Simulation summary

one H2 molecule on free-standing monolayer 1H-MoS2 with a vacancy of one Mo and all its six S neighbours, dissociated and chemisorbed by RPBE-D3(0) on r2SCAN+rVV10 geometries (remark: one such state, which may not be the lowest) → net magnetic moment 4 Bohr magnetons